Simulation summary

gaseous Rh(CO)2(NO), name: dicarbonyl(nitrosyl)rhodium / CCSD(T)//ωB97X-D3(BJ) (remark: not checked against measurements; spin-contaminated) / vertical ionization energy: 8.90 eV / vertical electron affinity: 1.44 eV / adiabatic electron affinity: 1.74 eV / anion vertical detachment energy: 1.96 eV
tetragonal (P42/nmc) HfO2 with Al on 12.5% of the cation sites and compensating vacancies on 3.12% of the O sites, with the dopants clustered on neighbouring sites, Hf28Al4O62 supercell, cell shape and volume relaxed to zero stress / DFT-LDA (remark: the same calculation in r2SCAN+rVV10 missed its lab check; the tetragonal cell is distorted, and is tetragonal only on average) / mean static permittivity (at fixed strain): 31.3 / lowest principal static permittivity (at fixed strain): 18.3 / middle principal static permittivity (at fixed strain): 28.0 / highest principal static permittivity (at fixed strain): 47.4
OH-terminated amorphous SiO2 (4.1 OH nm⁻²), band of the symmetric Si-Cl stretch of Cl bonded to Si (mixed with the torsion of OH bonded to Si; skeletal bend at Si bonded to two Cl and two O; one mode per cell) at the reacting site after the step O-H* + O-SiCl3* → (O)2SiCl2* + HCl (earlier: SiCl4 binds at O-H and loses Cl as HCl), 1.5 nm² per periodic cell / DFT (PBEsol) (remark: one small patch, and a learned potential made the glass; the product may have lower forms) / mean length of the stretching bonds: 2.022 Å
β-silicon nitride, Si antisite on the N site, charge 0, spin 1/2, on the N site with 3 Si at a mean 1.73 Å, about C3h symmetry, nucleus: N with 3 Si at 1.71 to 1.74 Å, 3.04 Å from the atom with the most spin, mean of 6 alike / DD-PBE0 on HSE06 geometries (remark: this charge is never the stable one) / isotropic ¹⁴N hyperfine coupling a: 5.05 MHz / axial ¹⁴N hyperfine coupling b (A∥ = a + 2b): 0.78 MHz / quadrupole coupling eQVzz/h of ¹⁴N: -2.17 MHz / net spin on the atom (in its Voronoi cell): 0.016 electrons
ruthenium in No. 225, Ru-site Zr at the (111) ISF / r2SCAN (VASP) (remark: this method missed its lab check) / change in the fault energy per 1% of sites (estimated for a dilute random solution): 12.1 mJ/m²
wurtzite AlN doped with 8.33% Gd on the cation sites, zero stress, one Al44Gd4N48 SQS supercell, coherent switching path through the planar layered-hexagonal structure / r2SCAN meta-GGA (remark: not checked against measurements) / switching barrier: 243.8 meV per formula unit / energy of the reversed state relative to the start, with the dopants left in place: 0.8 meV per formula unit
an interstitial H2 molecule in amorphous In-Zn oxide (In:Zn = 2:1), mean over sites beside voids / DD-PBE0 + transition-state theory with r2SCAN prefactors (remark: a learned potential made the glass; not checked against measurements; only 4 of 8 sites gave a value) / log10 of the lowest-barrier hop's rate per second (charge 0, from H2 to one H on metal and a hydroxyl, at 100 °C): 5.6 / log10 of the lowest-barrier hop's rate per second (charge 0, from H2 to one H on metal and a hydroxyl, at 250 °C): 7.4 / log10 of the lowest-barrier hop's rate per second (charge 0, from H2 to one H on metal and a hydroxyl, at 400 °C): 8.4
gaseous SiH2(NiPr2), name: (diisopropylamido)dihydridosilicon / ωB97M-V//ωB97X-D3(BJ) (remark: not checked against measurements) / vertical ionization energy: 6.71 eV / adiabatic ionization energy: 5.92 eV / vertical electron affinity: 0.37 eV / adiabatic electron affinity: 1.17 eV / anion vertical detachment energy: 1.91 eV